Calculated properties

Within HSE06-D3(BJ)//r²SCAN+rVV10, the reaction Ba* + 2 F* + 2 CO(g) → Ba vacancy + BaF2(CO)2(g) at a top Ba atom (originally bonded to 7 F) on BaF2(111) (A = 1.48 nm² per surface cell) (remark: not checked against measurements) is found to have a net reaction energy per atom removed of 5.44 eV.